PBEsol+D3(BJ)-ATM predicts that SrGeBr6 (#225) has a lowest optical phonon at the zone centre (negative if imaginary) of -45.52 cm⁻¹.

HSE06 gives PtHfGe (#62) (+1.5% biaxial strain in (010), no Poisson relaxation) an energy relative to the unstrained cell of 9.931 meV/atom and a mean in-plane stress, positive in tension of 6.081 GPa.

TASK gives Zn2ScSbO6 (#146) (remark: doubtful) a hole mass (harmonic mean over directions) of 3.611 m_e.

PBEsol predicts that HfSc2MgN4 (#10) has a volume of 11.1 Å³/atom.

r2SCAN gives Li2Rh3 (#166) a density of 7.529 g/cm³, a mean distance to the nearest neighbour of 2.624 Å, a lattice constant a of 2.697 Å, a lattice constant c of 33.89 Å and a mean distance from the Li site to its 12 nearest neighbours of 2.788 Å.

r2SCAN predicts that Al2PtCo3Cu2 (#47) has a density of states within about 0.2 eV of the Fermi level of 0.474 states/eV per atom, a spin polarisation near the Fermi level of -32.70 % and a largest spin moment on one atom of 1.797 μB.

HISS+SOC predicts that ordered Cs1.5Rb0.5Se (#69) has a calculated band gap of 2.81 eV.

HSE06 predicts that YBiO4 (I41/amd) has a calculated band gap of 2.49 eV.

PBE0 predicts that okayamalite (Ca2B2SiO7) (under uniaxial strain of -1% in the [100] direction) has a calculated smallest direct gap of 8.610 eV.

PBEsol predicts that Pb2GeO4 (#62) (with the lattice vectors of Pb2SiO4) has a hole mass (harmonic mean over directions) of 1.086 m_e.

rVV10 predicts that C50H60N4S2 (#2) (under 2 GPa) (remark: doubtful: the cell isn't fully relaxed; without LO-TO splitting) has a highest zone-center phonon of 3146 cm-1.

r²SCAN-L predicts that HfFePtSi2 (I-4m2) has a formation energy of -0.59 eV/atom.

PBEsol gives BiIn2CuSe2 (#119) a bulk modulus of 50 GPa.

HSE06 predicts that RbIrSbO6 (P312) (+3.6% shear strain between [11-20] and [0001]) has a largest spin moment on one atom of 1.563 μB.

HSE06 gives MoZr3Se6 (#148) a magnetic moment of 0.18 μB/atom.

r2SCAN gives IrCr2 (#12) a density of states within about 0.2 eV of the Fermi level of 0.890 states/eV per atom.

LDA gives Al2Ca2Te5 (#164) ((0001) plane strained biaxially by +1.6%) (remark: doubtful: the gap is so narrow that the bands may be crossed or inverted) a calculated band gap of 0.07 eV.

GFN1-xTB (tight binding) gives ordered Ge1.5Si1.5C2 (#160) (remark: doubtful: it relaxed to a cell whose proportions differ from the given one's by over 8%) a calculated band gap of 0.00 eV.

AM05 gives ZnMn2C (#166) (remark: doubtful: it includes the strain energy of another functional's geometry) a formation energy of -0.08 eV/atom.

HSE03 predicts that MoZr3C4 (#166) has a volume of 12.1 Å³/atom.

HSE06 gives PdFeCl4 (I-4) (spins up-up-down-down) a largest spin moment on one atom of 3.560 μB and an energy relative to the parallel start of -2.355 meV per Fe atom.

rVV10 gives XeF4 (#87) (under 4 GPa) a volume of 13.7 Å³/atom.

PBEsol predicts that YSbS (#129) has a volume of 23.0 Å³/atom.

RS-DDH+SOC gives Pb4SSe2Te (#10) (remark: doubtful: the k-mesh, or the interpolation on it, may be too coarse) a calculated band gap of 0.25 eV.

HSE06 predicts that GaCoRhTi (#216) (remark: not the ground state) has a density of states within about 0.2 eV of the Fermi level of 0.244 states/eV per atom, a spin polarisation near the Fermi level of 99.48 %, a shear modulus (Hill average) of 90.75 GPa, a Young's modulus (Hill average) of 233.1 GPa, an elastic constant C11 of 259.5 GPa and an elastic constant C12 of 140.2 GPa.

TASK gives LuNa3Cl6 (#148) a calculated smallest direct gap of 7.590 eV.

optB88-vdW gives ZnCu2Rh2 (#166) a density of states within about 0.2 eV of the Fermi level of 0.812 states/eV per atom.

PBEsol gives Zn2CdMgS4 (#121) ((001) plane strained biaxially by +0.75%) a volume of 21.4 Å³/atom.

HSE06 gives ZrGe (#194) (remark: doubtful: it includes the strain energy of another functional's geometry) a formation energy of -0.67 eV/atom.

DD-r²SCANH gives C3H20Cl2N2O5Pt (#2) a calculated band gap of 5.78 eV.

PBEsol gives Sn3InMg4Ba2 (#115) a formation energy of -0.50 eV/atom.

PBEsol gives CdAu2SiSe2Te2 (#42) a calculated band gap of 0.00 eV.